First-principles data

Compound & Space group & Case & Functional & Result \\
\hline
MoCo$_2$B$_2$ & I4/mmm, no. 139 & - & PBEsol & N(E) within ~0.2 eV of E$_F$ 0.660 states/eV per atom; G$_H$ 187.0 GPa; Young's modulus (Voigt–Reuss–Hill average) 470.1 GPa; elastic stiffness coefficient c$_{11}$ 520.8 GPa; elastic stiffness coefficient c$_{12}$ 232.5 GPa; elastic stiffness coefficient c$_{13}$ 209.5 GPa \\
PdPtAu$_2$Cu$_2$In$_2$ & C222, no. 21 & - & HSE06 & N(E) within ~0.4 eV of E$_F$ 0.282 states/eV per atom \\
SrIrZn2 & R3m & -4.5% biaxial strain in the (0001) plane, other dimensions held & HSE06 & calculated band gap 0.00 eV \\
RbPtO6Cl & P312 & - & r2SCAN+D3(BJ)-ATM & static relative permittivity 8.2 \\